Task: estimate the hybrid DFT (HSE06) result for As_Ga in zincblende gallium monoarsenide in F-43m, no. 216 (charge +1, spin 1/2, about Td symmetry, nucleus: As with 4 Ga at 2.45 to 2.46 Å, 3.94 Å from the atom with the most spin, mean of 12 alike).
Answer: quadrupole coupling eQVzz/h of ⁷⁵As 9.56 MHz, field-gradient asymmetry η 0.05, net spin on the atom (in its Voronoi cell) 0.010 electrons, net s spin on the atom (in its PAW sphere) 0.001 electrons and net p spin on the atom (in its PAW sphere) 0.004 electrons